Simulation summary

PBEsol + spin-orbit coupling + Landauer transport run on Σ17 (223)[1-10] symmetric tilt grain boundary in rock-salt TaC (remark: the same calculation in r2SCAN missed its lab check on pure metals' clean boundaries) finished: area-normalized resistance = 1.21 fΩ m², mean probability of electron backscattering at the interface = 57.6 %, Landauer G/A = 0.4761 ×10¹⁵ S/m²
r2SCAN-D4//ωB97X-D3(BJ) run on dissociative electron attachment to gas-phase AlClBr yielding AlCl⁻ + Br (remark: not checked against measurements) finished: thermodynamic threshold (T = 0 K) = 2.37 eV
transition-state theory on optB88-vdW//r2SCAN+rVV10 run on AlN(0001), with NH2 on three in four of the top Al atoms and NH3 on the rest, MoOF4 adsorbed, 1.00 nm² cell, gas at 10 Pa (remark: not checked against measurements; includes a surface proton's move; the polar slab has an unscreened field) finished: log10 of the fractional coverage of physisorbed or chemisorbed intact molecules in equilibrium with the gas at 250 °C, not counting reactions = -5.1
HSE06 at r2SCAN's lattice run on alpha-Al2O3 (R-3c), vacancy of Al next to interstitial H, charge -2, C1 symmetry finished: length of the defect's H-O bond = 0.982 Å, H···A distance (A = nearest acceptor faced by the defect H, here O) = 2.148 Å
rev-vdW-DF2//r2SCAN+rVV10 run on bare cobalt(0001), reaction Ru(EtCp)2 → C14H17Ru* + H* (by C-H scission; Ru(EtCp)2 = bis(ethylcyclopentadienyl)ruthenium), 0.84 nm² supercell (remark: r2SCAN+rVV10 missed its lab check on barriers; a lower, reacted state exists; crowded by its periodic images; the saddle may be that of another motion) finished: surface reaction barrier starting from the adsorbed state = 0.64 eV
r2SCAN+rVV10 run on co-substituted Sc_Al–O_N pair at the 180° (10-10) DW in wurtzite-phase AlN, zigzag polarity-inversion boundary IDB*, defect charge +1, crystal coordinates (0.333, 0.667, 0) and (0.667, 0.333, 0) on the nonpolar parent's axes, one defect per 93 Å² of interface finished: distance from O to its nearest bonded neighbor in the preferred domain = 1.90 Å, Bader charge on O in the energetically favored domain = -1.72 e
rev-vdW-DF2 run on decomposition of chemisorbed or physisorbed NH2 to surface-bound NH and H on Al/Sc-terminated Al3Sc(111) finished: dTS(N-H), breaking bond = 1.36 Å, modulus of the imaginary harmonic frequency of the transition structure on a rigid slab = 1393 cm-1, net charge on the adsorbate at the saddle point (Bader partitioning) = -1.43 e, ZPE correction to the forward barrier = -0.18 eV
ωB97M-V//ωB97X-D3(BJ) run on the gas-phase dissociative electron attachment e⁻ + GeCl3(OAc) → GeCl2(OAc) + Cl⁻ (remark: not checked against measurements) finished: thermodynamic threshold (T = 0 K) = 0.18 eV
optB88-vdW//rev-vdW-DF2 run on reaction RhCp(CO)2* → RhCp(CO)* + CO* on Rh(111) precovered with 12.7 H per nm², surface cell area 1.57 nm² (remark: the same calculation in rev-vdW-DF2 missed its lab check on clean surfaces' barriers) finished: activation energy (Ea) relative to the adsorbed reactant state = 0.14 eV, transition-state level on the energy profile, with the gas-phase reactant as zero = -2.45 eV, transition-state destabilisation relative to the clean surface, both energies referenced to the gas (positive = less stable) = 0.68 eV
r2SCAN with HSE06 band edges run on hexagonal La2O3, interstitial gold (Au_i) (remark: a lower state may be missing) finished: E_ZPL (electron capture, initial charge +3) = 3.63 eV, reorganization energy for electron capture by the q = +3 defect = 1.38 eV, mean phonon energy ħω for electron capture at q = +3 = 63 meV, classical electron capture barrier ΔEb (initial charge +3) = 0.92 eV, photoluminescence linewidth at 300 K for recombination of a conduction-band electron with the defect in charge state +3 = 0.76 eV
r2SCAN+rVV10 run on Sc-doped polar orthorhombic ZrO2 (Pca2₁) with Sc on 6.25% of cation sites and charge-compensating vacancies on 1.56% of O sites, lattice-matched to the polar phase's (001) plane under -3% biaxial strain, own minimum-energy orientation, cation disorder from a single Zr30Sc2O63 SQS finished: mean net Bader charge of Sc = 2.11 e, mean net Bader charge of Zr = 2.68 e, mean net Bader charge of O = -1.34 e
ωB97M-V//r2SCAN+rVV10 run on surface-fluorinated β-Ga2O3(010), 11.6 F nm⁻², ligand transfer F* + BBr3 → Br* + BFBr2, which hands Br to a top Ga atom (originally bonded to 3 F and 2 O), 1.37 nm² surface cell (remark: not checked against measurements; the ligand ends on another atom; the surface is metastable, as it has a lower form) finished: reaction energy at infinite separation of both reactants and products = -1.23 eV
B2GP-PLYP-D3(BJ)//ωB97X-D3(BJ) run on gaseous Ta(OEt)3, name: triethoxotantalum (remark: not checked against measurements; spin-contaminated; the ion is at best metastable) finished: adiabatic electron affinity (AEA) = -0.53 eV, VDE (anion) = 0.40 eV
PBE0-D3(BJ)/SMD//B3LYP-D4 run on aqueous cleavage of the Si-O bond of Si(OH)2-O in the ring Si(OH)2O(SiH2O)3 (a cluster model of SiO2) by HF with H3O⁺, 3 additional explicit water molecules, 1 M preassociated etchant, associative pathway (remark: this method missed its lab check; the change with temperature is unreliable) finished: lg(k/s⁻¹) per bond from Eyring theory at 80 °C and c(preassociated etchant) = 1 mol/L = 1.3
ωB97M-V//r2SCAN+rVV10 run on otherwise H-covered 4H-SiC(000-1) with bilayer steps, reaction SiCl2(g) + CH3* → CH2(SiHCl2)* (insertion in a surface bond) at a surface Si atom at a step's edge, a neighbouring Si bears H, 2.62 nm² cell (remark: not checked against measurements) finished: adsorption energy of the reactant before it reacts (negative values mean binding) = -0.61 eV, E(product) − E(separated reactants) = -1.80 eV
DFT (r2SCAN) run on TaP (I41md), free-standing 1.2 nm diameter [100] nanowire, 24 atoms per repeat, as Ta12P12, 300 K, current along the wire, by projection on atomic spheres (remark: magnetic here, unlike the bulk, perhaps spuriously; functionals differ widely on its moments; not relaxed again in its lowest spin state; another spin state competes; the k-mesh may miscount a channel) finished: relative contribution of under-coordinated atoms to the ballistic conductance = 66.0 %
HSE06 on r2SCAN geometries run on low-density amorphous InGaZnO4 (4.75 g/cm³), O atom (bonded to 1 In, 1 Ga and 1 Zn; 3.92 Å from the defect) (the lower in coupling of 2 such) at interstitial H (charge +1; as a hydroxyl; nearest metals Zn at 2.5 Å, Ga at 2.6 Å, Zn at 2.6 Å, In at 2.6 Å and In at 2.8 Å) (remark: such values missed their lab check; a learned potential made the glass) finished: electric quadrupole coupling constant C_Q of the O-17 nucleus = 4.09 MHz
r2SCAN+rVV10//rev-vdW-DF2 run on Cl* on Si-terminated tetragonal WSi2(112) (remark: the same calculation in rev-vdW-DF2 missed its lab check on binding energies) finished: ΔG of adsorption at 200 °C and a pressure of 10 Pa, harmonic adsorbate model = -2.95 eV, ΔG of adsorption at 300 °C and a pressure of 10 Pa, harmonic adsorbate model = -2.75 eV, ΔG of adsorption at 400 °C and a pressure of 10 Pa, harmonic adsorbate model = -2.55 eV
r2SCAN-D4//ωB97X-D3(BJ) run on gas-phase dissociative ionization e⁻ + 1,4-C6H4F2 → C6H4F (SMILES Fc1cc[c]cc1) + F⁺ + 2 e⁻, parent molecule: 1,4-difluorobenzene finished: thermodynamic threshold (T = 0 K) = 22.82 eV
r2SCAN-D4//ωB97X-D3(BJ) run on gas-phase dissociative ionization e⁻ + InHMe → InMe + H⁺ + 2 e⁻ (remark: not checked against measurements) finished: thermodynamic threshold (T = 0 K) = 15.12 eV
r2SCAN-D4/SMD//B3LYP-D4 run on the aqueous cleavage of the Si-Si bond of Si(SiH3)2(OH)-SiH3 (a cluster model of silicon) by HF2⁻, 1 further explicit water, etchant at 1 mol/L, associative path (remark: this method missed its lab check; the change with temperature is unreliable; rough, as its top isn't a saddle; with so few waters the separated reactants lie too high, so the etchant seems too reactive) finished: log10 of the per-bond transition state theory rate in s⁻¹ at 80 °C in 1 M etchant = 0.1
rev-vdW-DF2 run on AlH(CH3) adsorbed on Al-terminated RuAl(100) precovered with 16.7 O per nm², 1.07 nm² cell (remark: this method missed its lab check on clean surfaces; the surface itself rearranges; the layer rearranges into a lower form than its reference; an adsorbed state may be short-lived) finished: formation energy relative to Al(s) and CH4(g) = -2.60 eV
HSE06 on r2SCAN geometries run on amorphous mixed oxide of indium, gallium and zinc in the atomic proportions 1:1:2, H atom (neighbours Zn at 1.72 Å (which has 3 O), In at 1.77 Å (4 O); nearest O at 2.58 and 2.66 Å; H at 2.15 Å) at an O vacancy holding two H (charge 0; as two H on metals; the missing O was bonded to 2 In and 2 Zn; nearest metals Zn at 1.8 Å, In at 2.2 Å, In at 2.4 Å, Zn at 3.0 Å and Ga at 3.4 Å) (remark: such values missed their lab check, which had only other elements; a learned potential made the glass) finished: NQCC C_Q for ²H = 0.086 MHz, asymmetry ηQ of the quadrupole coupling tensor = 0.09
DFT (LDA) run on Gd-doped polar orthorhombic Hf0.5Zr0.5O2 (Pca2₁) with Gd on 6.25% of cation sites and charge-compensating vacancies on 1.56% of O sites, biaxially strained (+1%) (111) film, one Hf15Zr15Gd2O63 special quasi-random supercell, monodomain state, direction 1 the long axis and direction 3 the polar axis, with P measured from fluorite (remark: not checked against measurements) finished: stress-form piezoelectric constant (e33) = -1.39 C/m2, stress-form piezoelectric constant (e31) = -1.12 C/m2, stress-form piezoelectric constant (e32) = -1.50 C/m2, stress-form piezoelectric constant (e15) = -0.13 C/m2, stress-form piezoelectric constant (e24) = 0.75 C/m2